DFT results

Ca$_6$Si$_2$NH (P2$_1$/c); r2SCAN; volume: 22 Å³/atom